Compound & Symmetry & Functional & Magnetic moment [μB per atom] \\
\hline
cubic Ac$_2$Pd$_6$Si & Fm$\bar{3}$m & DFT (r2SCAN) & 0.00 \\